{"formula": "tetragonal MgNbCo2", "sg": "P4/mmm", "xc": "AM05", "atomic volume [Å3/atom]": 14}